Simulation summary

compound; symmetry; system; measured; functional; remark; result
WS2: monolayer WS2 with 1 O and 2 H added, and 2 W removed, structure 5c424e; -; -; -; r²SCAN; -; E − E_initial 0.60 eV
orthorhombic Ba2InN; No. 63; -; -; r2SCAN+rVV10; -; "ρ_calc 5.68 g/cm³; energy relative to competing phases 75 meV per atom; cohesive energy per atom 3.57 eV/atom; density of states at the Fermi energy 0.42 per eV per atom"
⅔ H + ⅓ Sb on Si(111) at −1% strain; -; -; -; LDA; counted from the hydrogen-terminated face; change in surface stress -0.465 N/m
beryllium-doped BAs with a dopant concentration of 10^18.5 cm⁻³, annealed at 575 °C after growth at 900 °C, an anion share of 0 and a hydrogen partial pressure of 10^−3 bar; -; -; -; HSE (25% exact exchange, 33% in cubic BN) defect energies in mass action; an upper limit; decimal logarithm of the compensation charge density in cm⁻³ 12
orthorhombic CsBaSb; No. 62; H interstitial defect; -; the study of a defect in DD-RSH-CAM (on r2SCAN+rVV10's structures); -; "DD-RSH-CAM donor transition level below the conduction band minimum 1.05 eV; DD-RSH-CAM acceptor ionisation energy of the defect, measured from the valence band edge 1.19 eV; DD-RSH-CAM energy separation between the deepest defect level and the nearer of the VBM and CBM 1.05 eV"
α-NaNH2; Fddd; -; density 1.39 g/cm³ (298 K); r²SCAN; -; "ρ_calc 1.44 g/cm³; energy relative to competing phases -84 meV per atom; cohesive energy per atom 3.05 eV/atom"
monoclinic Y2NiSi2; No. 12; -; -; r²SCAN; -; average volume per atom 19 Å3/atom
rhombohedral aluminum monoxycarbide; No. 166; -; -; HSE; -; calculated band gap 3.1 eV
orthorhombic TiCoAs; No. 62; -; -; r²SCAN; -; average volume per atom 13 Å3/atom
rhombohedral Ta4Nb2Hg2C3; No. 166; -; -; r²SCAN; -; "weighted surface energy γ̄ (Wulff shape) 1.10 J/m^2; fractional area of the dominant set of symmetry-equivalent faces on the Wulff polyhedron 60 %; flatness of the Wulff polyhedron 3.31; elongation of the equilibrium morphology 1; degree of sphericity of the equilibrium crystal habit 0.69; energy of formation of a 5 nm nanocrystal -0.315 eV/atom"
tetragonal BaIrGa; No. 129; -; -; r2SCAN+rVV10; -; enthalpy of formation -0.5 eV/atom
Th2Rh2Pb; Immm; -; -; r²SCAN; -; average volume per atom 23 Å3/atom
cubic Cu6GaAl (111) surface; No. 225; -; -; r²SCAN; on the Cu3Al side of (111), nearest to Al and Cu; energy of dissociatively adsorbed H2 with adjacent fragments, using the r²SCAN functional -0.04 eV
trigonal Rh2In2Sb; No. 164; -; -; r²SCAN; -; magnetic moment 0.0 μB per atom
hexagonal AcSBr; No. 186; -; -; r²SCAN; -; magnetic moment 0.0 μB per atom
trigonal CsHf2P3 (0001) surface; No. 164; another cut; -; r2SCAN+rVV10; -; surface energy γ 1.1 J/m^2
BaSeS; P-1; -; -; HSE; -; calculated direct gap E_g^dir 1.99 eV
hexagonal RbNaCO3; No. 194; -; -; r²SCAN; -; average volume per atom 14 Å3/atom
AcN; P63mc; -; -; r2SCAN+rVV10; -; enthalpy of formation -1.3 eV/atom
tetragonal SrAu3Ge (201) surface; No. 129; -; -; GGA-PBE; -; WF 3.8 eV
CuAlO2 grown in a hydrogen ambient (10^0 bar, 1070 °C, anion share 0.7, Cu share 1) with Mg at a doping level of 10^20.6 cm⁻³ and given a post-growth anneal at 600 °C; -; -; -; r2SCAN; hydrogen from H2 or its compound with the anion, whichever gives it the lower chemical potential; "log₁₀ of the valence-band hole concentration in cm⁻³ 19.36; decimal logarithm of the compensation charge density in cm⁻³ 13.78; supersaturation in energy terms -0.645 eV"
GaN: GaN with 1 C, 1 Ga and 1 O added, and 2 N removed, in charge state +1, structure 87cab4; -; -; -; PBEsol; -; E − E_initial -0.26 eV
cubic Hf2ReCu; No. 225; -; -; r2SCAN+rVV10; -; magnetic moment 0.0 μB per atom
H in Pd with 200 ppm Y at 25 °C and +0.6 GPa; -; -; -; LDA; positive pressure is hydrostatic tension; "E_mig 0.318 eV; binding energy at the trapping site 0.0407 eV; base-10 logarithm of the apparent Sieverts coefficient in mol/(m³ Pa^½) 7.19; log10 of the permeability in mol m⁻¹ s⁻¹ Pa^(−1/2) -4.662"
tetragonal Pb2OF2; No. 137; -; -; HSE; -; calculated direct gap E_g^dir 4.09 eV
monoclinic Ba5Nb2O10; No. 5; gap: HSE06, wavelength: 589, thickness: 500; -; an independent-particle absorption spectrum (r2SCAN, shifted to HSE06's gap); -; "calculated absorption onset offset E_onset − E_g 0.29 eV; refractive index at 589 nm 2.11; refractive-index anisotropy at 589 nm 0.011"
trigonal yttrium trifluoride; No. 165; -; -; r²SCAN; -; calculated band gap 8.4 eV
orthorhombic LiSrBr3; No. 62; -; -; r2SCAN+rVV10; -; enthalpy of formation -2.2 eV/atom
orthorhombic LaBi2; No. 63; no spin; -; r²SCAN; -; enthalpy of formation -0.8 eV/atom
Cu grown at 365 K and 0.02 ML/s on Cu(100) under a strain of +2%; -; -; -; GGA-PBE; -; "terrace migration barrier 0.589 eV; barrier for diffusion down a step 0.601 eV"
orthorhombic CaThGe3; No. 63; -; -; r²SCAN; -; calculated band gap 0.0 eV
tetragonal tantalum arsenide (105) surface; No. 109; -; -; r2SCAN+rVV10; -; surface energy γ 2.4 J/m^2